Calculated properties

When an antiparallel bilayer of GaSe-type InS on ZrSe2 in AbC CbbC stacking (sites lettered from the bottom, anions in capitals, strained to a common lattice) is calculated with HSE06-D3(BJ) on r2SCAN+rVV10 geometries (remark: not checked against measurements; sensitive to the layer spacing, which this method didn't relax), the energy relative to AbC AccA stacking is 121.61 meV per unit cell. We ran r2SCAN+rVV10 on a bilayer of GaSe-type Ga2SSe (Se-Ga-Ga-S from the bottom) on PtSe2 with its upper layer shifted 5/12 of the cell's long diagonal from AbC CbbC stacking (sites lettered bottom to top, anions in capitals, strained to a common lattice, AbC AccA at 1/3) (remark: not checked against measurements) and found that its energy relative to AbC AccA stacking is 8.47 meV per unit cell, its vdW gap d_vdW (atomic plane to atomic plane) is 3.277 Å and its electrostatic potential of the top vacuum region relative to the bottom one is -43.7 mV.